First-principles data

Calculations on a loss peak (mostly the N-C stretch of CH2 bonded to C and N) in the infrared difference spectrum (after less before, reacting groups only, field normal to the surface, 20 cm-1 line width) of the step O-Hf(NEtMe)(OH)2* + H2O → O-Hf(OH)3* + HNEtMe (earlier: Hf(NEtMe)4 binds at O-H and loses NEtMe as HNEtMe, then H2O replaces the grafted group's NEtMe with OH, releasing HNEtMe (twice)) on α-cristobalite SiO2(101) with 4.9 single silanols per nm² (1.6 nm² cell) with r2SCAN+rVV10 (remark: not checked against measurements; the product may have lower forms) yield an IR intensity loss per cell (equivalent single line of the same peak height) of 12 km/mol. Calculations on the Mg–H complex (Mg_Hf–Hᵢ) in monoclinic hafnium oxide (N↑ − N↓ equivalent to 1 μB at q = -2 and 0 μB at q = -3, higher-lying local minimum at q = -2) with HISS (remark: one charge is never the lowest (negative U); the pair isn't bound at some charges) yield a total mass-weighted distortion ΔQ (-2/-3) of 4.87 amu^½ Å and a largest single-atom relaxation between charge states -2 and -3 of 0.98 Å. Calculations on a freestanding [0001]-oriented nanowire, 0.65 nm in diameter, of hexagonal tantalum disilicide (P6₂22) (Ta₅Si₁₀ per period, 15 atoms in total) with PBEsol on rescaled r2SCAN geometries (remark: partly reconstructed from the ideal cut) yield a N(EF) of 0.246 states/(eV atom). Calculations on the recoil ejection of H from the surface of H-covered Si(111) (one H on each first-layer Si) after incorporating 3.5 HCl units per nm² of surface (T = 0 K, cell area A = 1.15 nm², outward recoil ⊥ surface, H bound to 1 surface Si, height −0.20 Å relative to the topmost atom) with RPBE on r2SCAN geometries (remark: the same calculation in r2SCAN missed its lab check on differences between elements' cohesive energies) yield a neutral H removal energy at frozen geometry of 3.69 eV.